Simulation summary

Task: estimate the rev-vdW-DF2 result for the surface reaction Ir(CH$_2$CHCH$_2$)$_3$(ads) → Ir(CH$_2$CHCH$_2$)$_2$(ads) + CH$_2$CHCH$_2$(ads) on NH-covered Ir(111) (3.7 NH per nm²) (1.61 nm² cell) (remark: this method missed its lab check on clean surfaces' barriers; the layer rearranges into a lower form than its reference; counts from the reactant's rearranged layer; the top may be too high, as its layer is in a higher form than the reactant's; the search may have missed a lower arrangement of the layer; DFT didn't follow the whole path; the saddle is mainly another motion than the bond's breaking).
Answer: barrier height from the adsorbed reactant to the transition state 0.85 eV

Q: What does r2SCAN+rVV10//rev-vdW-DF2 give for the reaction CH3C(O)O* → CH3CO* + O* on Pt(111) (remark: the same calculation in rev-vdW-DF2 missed its lab check)?
A: The barrier height from the adsorbed reactant to the transition state is 1.48 eV.

Task: estimate the RPBE//rev-vdW-DF2 result for the transfer of the cyclopentadienyl ring from adsorbed CpAl(N(CH$_3$)$_2$)2 to the Al/Ru-terminated RuAl(110) surface to leave adsorbed Al(N(CH$_3$)$_2$)2 (remark: an adsorbate's ring lies on the surface, and has nearly left its metal).
Answer: barrier height from the adsorbed reactant to the transition state 0.64 eV

Q: What does r2SCAN+rVV10//rev-vdW-DF2 give for the reaction Ta((CH3)3CN)(N(CH3)2)3* → Ta(N(CH3)2)3* + (CH3)3CN* on N-terminated ε-TaN(10-11) (remark: the same calculation in rev-vdW-DF2 missed its lab check; a much lower path may exist)?
A: The barrier height from the adsorbed reactant to the transition state is 1.25 eV and the E$_{TS}$ − E(gas-phase reactant) is -3.34 eV.

Task: estimate the r2SCAN+rVV10//rev-vdW-DF2 result for SiH$_2$OC(CF$_3$)(CHC(CF$_3$)(O))* → SiHOC(CF$_3$)(CHC(CF$_3$)(O))* + H* on Rh(100) (remark: the same calculation in rev-vdW-DF2 missed its lab check; the saddle is mainly another motion than the bond's breaking; further bonds break past the saddle).
Answer: barrier height from the adsorbed reactant to the transition state 0.02 eV

Task: estimate the RPBE//rev-vdW-DF2 result for the reaction Hf(CH3O)(MeCp)* → Hf(MeCp)* + CH3O* on Si-terminated HfSi(210) (axes b < c < a).
Answer: barrier height from the adsorbed reactant to the transition state 1.55 eV

Q: What does r2SCAN+rVV10//rev-vdW-DF2 give for the reaction Ru(acac)3* → Ru(acac)2* + acac* on Ru(0001) precovered with 15.7 Zn per nm² (1.59 nm² cell, acac: acetylacetonate) (remark: the same calculation in rev-vdW-DF2 missed its lab check on clean surfaces' barriers; DFT didn't follow the whole path)?
A: The barrier height from the adsorbed reactant to the transition state is 0.46 eV and the E$_{TS}$ − E(gas-phase reactant) is -0.28 eV.

Q: What does RPBE//rev-vdW-DF2 give for CH$_3$CH(CH$_3$)NCCH$_2$(ads) → CH$_3$C(CH$_3$)NCCH$_2$(ads) + H(ads) on NiSi(010) (Ni/Si termination, b < a < c)?
A: The barrier height from the adsorbed reactant to the transition state is 1.09 eV and the E$_{TS}$ − E(gas-phase reactant) is -0.38 eV.

Q: What does rev-vdW-DF2 give for dissociation of adsorbed Al(CH$_3$CH(CH$_2$)CH$_3$)F into adsorbed Al(CH$_3$CH(CH$_2$)CH$_3$) and an adsorbed F atom on Al-terminated D023-ZrAl$_3$(110) (remark: this method missed its lab check)?
A: The barrier height from the adsorbed reactant to the transition state is 0.41 eV.

Q: What does optB88-vdW//rev-vdW-DF2 give for the reaction Si2Cl6* → 2 SiCl3* on Si-terminated PtSi(011) (axes b < a < c) precovered with 15.8 Si per nm² (1.58 nm² cell) (remark: the same calculation in rev-vdW-DF2 missed its lab check on clean surfaces' barriers; the search may have missed a lower arrangement of the layer; DFT didn't follow the whole path)?
A: The barrier height from the adsorbed reactant to the transition state is 0.67 eV and the E$_{TS}$ − E(gas-phase reactant) is -0.09 eV.

Task: estimate the rev-vdW-DF2 result for the elementary step TaBr$_5$* → TaBr$_4$* + Br* on Al$_3$Ta(110) (Al termination) with CH$_3$CH(CH$_2$)CH$_3$ pre-adsorbed at 3.6 per nm² (1.4 nm² cell) (remark: this method missed its lab check on clean surfaces' barriers; the layer rearranges into a higher form than its reference, and a lower one may exist).
Answer: barrier height from the adsorbed reactant to the transition state 0.53 eV

Task: estimate the optB88-vdW//rev-vdW-DF2 result for Cp2MoH2(ads) → CpMoH2(ads) + Cp(ads) on Mo(110) with 4.6 H/nm² preadsorbed (1.75 nm² cell) (remark: the same calculation in rev-vdW-DF2 missed its lab check on clean surfaces' barriers; an adsorbate's ring lies on the surface, and has nearly left its metal).
Answer: barrier height from the adsorbed reactant to the transition state 0.19 eV

Task: estimate the RPBE//rev-vdW-DF2 result for dissociation of adsorbed HF into adsorbed F and H on Al-terminated Al$_3$Ti(110) precovered with 15.0 F per nm² (1.4 nm² cell) (remark: the surface itself rearranges; the layer rearranges into a lower form than its reference; the layer has a lower arrangement that the search missed; the barrier may be too high, as the path starts above the reactants' lowest state; counts from the reactant's rearranged layer; the top may be too high, as its layer is in a higher form than the reactant's; may include a further rebuilding of the surface; a lower path, on which other bonds change too, may exist; the saddle is mainly another motion than the bond's breaking).
Answer: barrier height from the adsorbed reactant to the transition state 2.02 eV

Q: What does RPBE//rev-vdW-DF2 give for adsorbed SiHCl$_3$ → adsorbed SiHCl$_2$ + adsorbed Cl on Co/Si-terminated CoSi(100) bearing 2.6 acac ligands per nm² (1.56 nm² cell, acac: acetylacetonate) (remark: a lower path may have been missed; DFT didn't follow the whole path; the reactant is unbound in this method, so this means little)?
A: The barrier height from the adsorbed reactant to the transition state is 1.92 eV.

Q: What does rev-vdW-DF2 give for the dissociation of adsorbed Al(CH$_2$CHCH$_2$)(CH$_3$) into adsorbed Al(CH$_2$CHCH$_2$) and CH$_3$ on the Al-terminated Ni$_2$Al$_3$(10-11) surface (remark: this method missed its lab check; the barrier may be too low, as DFT didn't follow the whole path)?
A: The barrier height from the adsorbed reactant to the transition state is 0.66 eV.

Task: estimate the r2SCAN+rVV10//rev-vdW-DF2 result for the reaction Cu(P(CH3)3)(acac)* → Cu(CH3C(O)CHC(CH2)O)(P(CH3)3)* + H* on Al-terminated θ-CuAl2(001) precovered with 2.7 CH3CH(CH2)CH3 per nm² (1.83 nm² cell, acac: acetylacetonate) (remark: the same calculation in rev-vdW-DF2 missed its lab check on clean surfaces' barriers; the surface itself rearranges; a bond is so stretched that an adsorbate may be little more than its pieces; the layer rearranges into a higher form than its reference, and a lower one may exist; an adsorbed state may be short-lived; it may split as it lands; the search may have missed a lower arrangement of the layer).
Answer: barrier height from the adsorbed reactant to the transition state 1.85 eV

Task: estimate the rev-vdW-DF2 result for the reaction SiH3Cl* → SiH3* + Cl* on Si-terminated C54-TiSi2(111) precovered with 3.9 (Cp) per nm² (1.82 nm² cell) (remark: this method missed its lab check on clean surfaces' barriers; the layer has a lower arrangement that the search missed; the surface itself rearranges; DFT didn't follow the whole path).
Answer: barrier height from the adsorbed reactant to the transition state 1.11 eV and E$_{TS}$ − E(gas-phase reactant) 0.72 eV

Task: estimate the rev-vdW-DF2 result for the reaction Si$_2$H$_6$* → 2 SiH$_3$* on Si-terminated tetragonal MoSi$_2$(112) precovered with 19.4 Mo per nm² (1.24 nm² cell) (remark: this method missed its lab check on clean surfaces' barriers; the surface itself rearranges; the layer rearranges into a lower form than its reference; an adsorbed state may be short-lived; it may split as it lands; the path may rise further; only an estimate, as no saddle converged; further bonds break past the saddle).
Answer: barrier height from the adsorbed reactant to the transition state 0.19 eV

Task: estimate the RPBE//rev-vdW-DF2 result for the dissociation of adsorbed Co(CH$_2$CHCH$_2$)(CO)$_3$ into adsorbed Co(CH$_2$CHCH)(CO)$_3$ and H on the Cl-covered, Si-terminated CoSi$_2$(111) surface (8.1 Cl nm⁻²) (1.49 nm² cell) (remark: the surface itself rearranges; the barrier may be too high, as the path starts above the reactants' lowest state; the layer rearranges into a higher form than its reference, and a lower one may exist; the reactant is unbound in this method, so this means little).
Answer: barrier height from the adsorbed reactant to the transition state 3.26 eV

Task: estimate the RPBE//rev-vdW-DF2 result for the reaction Al(CH3)2Cl* → Al(CH3)Cl* + CH3* on Al/Ni-terminated NiAl(110) precovered with 3.0 (EtCp) per nm² (1.64 nm² cell) (remark: it may split as it lands; the reactant is unbound in this method, so this means little).
Answer: barrier height from the adsorbed reactant to the transition state 1.38 eV

Task: estimate the RPBE//rev-vdW-DF2 result for the reaction Si2H6* → 2 SiH3* on Si-terminated NiSi2(111) precovered with 1.7 PF3 per nm² (1.15 nm² cell) (remark: only an estimate, as no saddle converged; the reactant is unbound in this method, so this means little).
Answer: barrier height from the adsorbed reactant to the transition state 1.02 eV

Q: What does optB88-vdW//rev-vdW-DF2 give for the reaction HfH(cyclo[CCHCHCHCH])Cp(NH)* → HfH(cyclo[CCHCHCHCH])(NH)* + (Cp)* on Hf/N-terminated HfN(100) (remark: the same calculation in rev-vdW-DF2 missed its lab check; the saddle has no imaginary mode on a rigid slab; the barrier may be too low, as DFT didn't follow the whole path)?
A: The barrier height from the adsorbed reactant to the transition state is 0.90 eV.

Q: What does RPBE//rev-vdW-DF2 give for the dissociation of adsorbed SiH$_3$CH$_3$ into adsorbed SiH$_2$CH$_3$ and H on the I-covered, Si-terminated Mo$_3$Si(110) surface (5.9 I nm⁻²) (1.35 nm² cell) (remark: the layer rearranges into a higher form than its reference, and a lower one may exist; getting through the layer probably has a higher barrier; the reactant is unbound in this method, so this means little)?
A: The barrier height from the adsorbed reactant to the transition state is 1.16 eV.

Q: What does RPBE//rev-vdW-DF2 give for the surface reaction SiCl$_2$CH$_3$_ads → CH$_3$_ads + SiCl$_2$_ads at the Si/Ti-terminated (0001) surface of Ti$_5$Si$_3$ (remark: the program warned about an electronic state)?
A: The barrier height from the adsorbed reactant to the transition state is 1.73 eV.

Q: What does RPBE//rev-vdW-DF2 give for the surface reaction cyclo[C(CH$_3$)(SiI)CHCHCHCH]* -> cyclo[C(CH$_3$)(Si)CHCHCHCH]* + I* on Si-terminated ZrSi$_2$(021) (cell setting with c < a < b) (remark: the top lies below the separated reactants or products)?
A: The barrier height from the adsorbed reactant to the transition state is -0.04 eV.

Task: estimate the RPBE//rev-vdW-DF2 result for Si$_3$H$_8$(ads) → SiH$_3$SiHSiH$_3$(ads) + H(ads) on Si-terminated tetragonal WSi$_2$(112), CH$_3$-precovered at 4.8 nm⁻² (1.24 nm² cell) (remark: the barrier may be too high, as the path starts above the reactants' lowest state; the surface itself rearranges; the layer rearranges into a higher form than its reference, and a lower one may exist; the reactant is unbound in this method, so this means little).
Answer: barrier height from the adsorbed reactant to the transition state 2.16 eV